Computed values

When Hf₄CuGa₃ (Pmm2, no. 25) is calculated with DFT-r2SCAN, the number of electrons in occupied 4p states per Ga atom is 2.5 and the DOS-weighted average of E − E_F over occupied Ga 4p states is -2.70 eV.
We ran DFT-r2SCAN on Y₂Rh₄Pt₂B (I4/mmm, no. 139) and found that its number of electrons in occupied 2p states per B atom is 2.4 and its DOS-weighted average of E − E_F over occupied B 2p states is -4.77 eV.
We ran r2SCAN+U on BaCoOsO₆ (P312, no. 149) and found that its number of electrons in occupied 5p states per Ba atom is 5.9, its occupied Ba 5p band centre relative to the VBM is -11.48 eV, its number of electrons in occupied 3d states per Co atom is 7.1, its occupied Co 3d band centre relative to the VBM is -2.82 eV, its number of electrons in occupied 5d states per Os atom is 4.9 and its occupied Os 5d band centre relative to the VBM is -5.88 eV.
When C₁₁H₁₅N₃O₇ (P-1, no. 2) is calculated with r2SCAN+rVV10, the number of electrons in occupied 2p states per C atom is 2.7, the occupied C 2p band centre relative to the VBM is -4.77 eV, the number of electrons in occupied 1s states per H atom is 0.6, the occupied H 1s band centre relative to the VBM is -5.08 eV, the number of electrons in occupied 2p states per O atom is 4.5 and the occupied O 2p band centre relative to the VBM is -3.34 eV.
We ran DFT-r2SCAN on Y4GeSi3 (Pmm2) and found that its number of electrons in occupied 3p states per Si atom is 2.9 and its DOS-weighted average of E − E_F over occupied Si 3p states is -2.98 eV.
We ran DFT-r2SCAN on Sr₂LaNbN₄ (Pmn2₁, no. 31) and found that its number of electrons in occupied 2p states per N atom is 4.3 and its occupied N 2p band centre relative to the VBM is -1.51 eV.
We ran DFT-r2SCAN on ScZnIn2 (Cmcm) and found that its number of electrons in occupied 3d states per Sc atom is 2.1, its DOS-weighted average of E − E_F over occupied Sc 3d states is -1.74 eV, its number of electrons in occupied 3d states per Zn atom is 10, its DOS-weighted average of E − E_F over occupied Zn 3d states is -7.56 eV, its number of electrons in occupied 5s states per In atom is 1.2 and its DOS-weighted average of E − E_F over occupied In 5s states is -5.86 eV.
When Zr₃NiPt₂Zn₂Al (Amm2, no. 38) is calculated with DFT-r2SCAN, the number of electrons in occupied 3d states per Zn atom is 9.9, the DOS-weighted average of E − E_F over occupied Zn 3d states is -7.22 eV, the number of electrons in occupied 3p states per Al atom is 2.6 and the DOS-weighted average of E − E_F over occupied Al 3p states is -3.13 eV.
When C₁₆H₁₂FeN₈ (C2/c, no. 15) is calculated with r2SCAN+rVV10, the number of electrons in occupied 1s states per H atom is 0.6 and the occupied H 1s band centre relative to the VBM is -6.74 eV.
When CaPdBi (Pnma, no. 62) is calculated with DFT-r2SCAN, the number of electrons in occupied 4d states per Pd atom is 9.5, the DOS-weighted average of E − E_F over occupied Pd 4d states is -2.87 eV, the number of electrons in occupied 6s states per Bi atom is 1.8, the DOS-weighted average of E − E_F over occupied Bi 6s states is -11.25 eV, the number of electrons in occupied 6p states per Bi atom is 4.1 and the DOS-weighted average of E − E_F over occupied Bi 6p states is -2.76 eV.
When Mg₈PtAu₂ (C2/m, no. 12) is calculated with DFT-r2SCAN, the number of electrons in occupied 5d states per Pt atom is 9.5, the DOS-weighted average of E − E_F over occupied Pt 5d states is -3.41 eV, the number of electrons in occupied 5d states per Au atom is 9.8 and the DOS-weighted average of E − E_F over occupied Au 5d states is -5.26 eV.
When Tl₂Ra₂Ca₃Cu₄O₁₂ (I4/mmm, no. 139) is calculated with r2SCAN+U, the number of electrons in occupied 6s states per Tl atom is 1.0, the occupied Tl 6s band centre relative to the VBM is -6.98 eV, the number of electrons in occupied 6p states per Tl atom is 0.7, the occupied Tl 6p band centre relative to the VBM is -4.58 eV, the number of electrons in occupied 3d states per Cu atom is 9.2 and the occupied Cu 3d band centre relative to the VBM is -4.14 eV.
When K2MnV4O12 (P21/c) is calculated with r2SCAN+U, the number of electrons in occupied 3p states per K atom is 6.0, the occupied K 3p band centre relative to the VBM is -12.45 eV, the number of electrons in occupied 3d states per Mn atom is 5.1, the occupied Mn 3d band centre relative to the VBM is -2.24 eV, the number of electrons in occupied 3d states per V atom is 2.9 and the occupied V 3d band centre relative to the VBM is -4.56 eV.
We ran DFT-r2SCAN on Sc3ZrP3 (P213) and found that its number of electrons in occupied 3d states per Sc atom is 2.0, its DOS-weighted average of E − E_F over occupied Sc 3d states is -2.38 eV, its number of electrons in occupied 4d states per Zr atom is 3.2, its DOS-weighted average of E − E_F over occupied Zr 4d states is -2.48 eV, its number of electrons in occupied 3p states per P atom is 3.9 and its DOS-weighted average of E − E_F over occupied P 3p states is -3.65 eV.
We ran DFT-r2SCAN on SrNiGeSi₂ (I4mm, no. 107) and found that its number of electrons in occupied 3p states per Si atom is 2.9 and its DOS-weighted average of E − E_F over occupied Si 3p states is -3.69 eV.
When In₂Ga₃As₃S₃ (Pmm2, no. 25) is calculated with r2SCAN+rVV10, the number of electrons in occupied 4s states per As atom is 1.4, the occupied As 4s band centre relative to the VBM is -10.83 eV, the number of electrons in occupied 4p states per As atom is 3.7, the occupied As 4p band centre relative to the VBM is -2.85 eV, the number of electrons in occupied 3p states per S atom is 4.6 and the occupied S 3p band centre relative to the VBM is -2.63 eV.